DFT results

According to hybrid DFT (HSE06), Si2BrF7 [P1] has a calculated E_g (direct) of 6.74 eV.
At the DFT (r2SCAN) level, the sodium tin sulfide Na2SnS3 [C2/m] shows an average volume per atom of 21 Å³ per atom.
According to DFT (PBE), the niobium nickel arsenide NbNiAs2 [Pnma] has a magnetization M of 0.0 Bohr magnetons per atom.
At the r²SCAN, harmonic level, the cesium rubidium mercury fluoride Cs2RbHgF5 [Pmm2] shows a softest optical mode frequency at the Γ point (r2SCAN, negative for an unstable mode) of 38 cm^-1, a r2SCAN frequency of the highest-lying Γ phonon before the LO-TO correction of 376 cm^-1, a lowest wavenumber of the cell-doubling phonons calculated with r2SCAN (negative if imaginary) of -16 cm^-1, a r²SCAN minimum phonon frequency (negative if imaginary, otherwise set to 0) of -16 cm^-1 and a highest phonon frequency calculated with r2SCAN of 443 cm^-1.
At the DFT (PBE) level, CaCu3V4O12 [Im-3] shows a theoretical density of 5.31 g cm⁻³, an energy relative to the most stable decomposition products of 116 meV atom⁻¹, an E_coh of 5.51 eV/atom and a total DOS at the Fermi energy of 0.28 per eV per atom.
According to DFT (r2SCAN), Na7Li intermetallic [Pm-3] has a calculated band gap E_g of 0.0 eV.
At the r²SCAN+rVV10 level, the copper manganese telluride CuMnTe2 [I-42d] shows a magnetization M of 1.0 Bohr magnetons per atom.
According to DFT (r2SCAN), YAu2Be2 intermetallic [I4/mmm] has an average volume per atom of 17 Å³ per atom.
According to r²SCAN+U, the nickel chromium fluoride NiCrF6 [R-3] has a magnetization M of 0.0 Bohr magnetons per atom.
At the rev-vdW-DF2 level, the lithium erbium yttrium telluride Li2ErYTe4 [R-3m] (remark: 4f levels left out) shows a calculated band gap E_g of 0.9 eV.
At the DFT (r2SCAN) level, 1T-zirconium disulphide shows an average volume per atom of 24 Å³ per atom.
At the r²SCAN+U level, Rb2MnClF4 [P4/mmm] shows an average volume per atom of 25 Å³ per atom.